Crystal, Space group, Case, Method, Remark, Result
monoclinic HfO2, P21/c, "C on O's site next to Ti on Hf's site, charge -1, spin 1/2, on the O site with 4 Hf at a mean 2.20 Å, about C1 symmetry, nucleus: Hf with 6 O at 2.03 to 2.26 Å and 1 C at 2.34 Å, 2.34 Å from the atom with the most spin", PBEsol on HSE06 geometries, this charge is never the stable one, N↑ − N↓ in the atom's Voronoi cell 0.071 electrons
amorphous Ta3N5 with one added Co atom, -, "ground-state site in each structural model, averaged over models", PBEsol on r2SCAN geometries, not checked against measurements; a learned potential made the glass, E(+/3+) - E_VBM 1.01 eV